DFT results

rhombohedral LiSbF6 [No. 148], F vacancy (V_F); HSE06; charge-state transition level (+1/0) referenced to the VBM 4.66 eV; charge-state transition level (+1/0) under the CBM 3.11 eV; charge-state transition level (0/-1) referenced to the VBM 5.76 eV; charge-state transition level (0/-1) under the CBM 2.01 eV
cubic ordered Ba0.25Sr0.75F2 [No. 221], O at the F position (O_F); HSE06; charge-state transition level (+2/+1) referenced to the VBM 0.67 eV; charge-state transition level (+2/+1) under the CBM 7.96 eV; charge-state transition level (+1/0) referenced to the VBM 1.79 eV; charge-state transition level (+1/0) under the CBM 6.83 eV; charge-state transition level (0/-1) referenced to the VBM 4.46 eV; charge-state transition level (0/-1) under the CBM 4.17 eV
trigonal LiInMo3O8 [No. 156], Mo-on-In antisite (Mo_In); r2SCAN with HSE06 band edges (remark: further charges may be stable); charge-state transition level (+2/+1) referenced to the VBM 0.66 eV; charge-state transition level (+2/+1) under the CBM 2.02 eV; charge-state transition level (+1/0) referenced to the VBM 1.12 eV; charge-state transition level (+1/0) under the CBM 1.57 eV
B4 ZnO, Li-S pair (Li_Zn–S_O); PBE0 (remark: Li_Zn–S_O(+3) has rearranged away from the named sites; Li_Zn–S_O(+3) may not be converged); charge-state transition level (+3/+1) referenced to the VBM 0.95 eV